Simulation summary

With DFT (PBE), we obtain for Sc2Co17B3 (R-3m) a net magnetic moment of 1.0 μB/atom.

Calculations on ZrTi3Si4 (Pmm2) with DFT (PBEsol) yield a density of 4.731 g/cm³.

Calculations on CoNi2WO6 (R3) with DFT (PBE) (remark: doubtful) yield a mean distance from the W site to its 6 nearest neighbours of 1.958 Å.

With PW91, we obtain for TiWCN (R3m) (remark: without LO-TO splitting) a highest zone-center phonon frequency of 692 cm-1.

Calculations on PtSiCSn (P3m1) with r2SCAN meta-GGA yield a density of states within about 0.2 eV of the Fermi level of 0.396 states/eV per atom.

With DFT (PBE), we obtain for Sn2CO6 (C2) a mean electron effective mass of 0.42 m_e.

With DFT-LDA, we obtain for Ba2IrO4 (I4/mmm) (+3% uniaxial strain along [100]) (remark: without LO-TO splitting) a highest zone-center phonon frequency of 683 cm-1.

Calculations on berlinite aluminum phosphate (+2% biaxial strain in the (0001) plane, other dimensions held) with DFT (PBE) yield an energy relative to the unstrained cell of 1.886 meV/atom and a mean in-plane stress, positive in tension of 1.252 GPa.

Calculations on Zn2Hg2SeTe3 (Pm) with Stillinger-Weber (force field) yield a shear modulus (Hill average) of 19.32 GPa and a Young's modulus (Hill average) of 51.55 GPa.

Calculations on a sheet of CoO2 with r2SCAN meta-GGA (remark: doubtful: the run may have ended in a false, metastable or unconverged electronic or spin state) yield a work function of 8.1 eV.

With DFT (PBEsol), we obtain for Mn3S2Se (I-4m2) (no spin) a density of states within about 0.4 eV of the Fermi level of 1.085 states/eV per atom and an energy relative to the ferromagnetic start of 179.9 meV per Mn atom.

Calculations on tetragonal zinc fluoride (+2.25% shear strain between [001] and [100]) with GW (G0W0@PBE) yield a calculated band gap of 6.9 eV. As measured, unstrained ZnF2 (P42/mnm) has a band gap of 7.0 eV.

With PET-OMat-S (machine-learned potential), we obtain for NiAs-type PtSn (P63/mmc) (-2% uniaxial strain along [11-20]) an energy relative to the unstrained cell of 1.896 meV/atom and a uniaxial stress, positive in tension of -1.323 GPa.

With HSEsol, we obtain for GaInBN3 (P3m1) a calculated band gap of 1.8 eV.

With DFT (PBE), we obtain for Al2NP (P-4m2) a bulk modulus of 118 GPa.

With DFT-LDA, we obtain for GeSi7 (P-4m2) a volume of 20 Å³/atom.